First-principles data

As₁₄CrCs₁₈I₁₀O₄ (P1, No. 1)
functional: r²SCAN+rVV10
ΔH_f: -1.27 eV per atom

Cd₄Hg₃I₂Te₆ (P3m1, No. 156)
functional: r²SCAN+rVV10
ΔH_f: -0.39 eV per atom

MnP₅Sc₃Ti (Pm, No. 6)
functional: r²SCAN+rVV10
ΔH_f: -1.35 eV per atom

alpha-Ga2O3 (R-3c)
functional: r²SCANh
ΔH_f: -2.10 eV per atom
expt.: Ga2O3 (C2/m): formation enthalpy = -1079 kJ/mol, or -2.237 eV/atom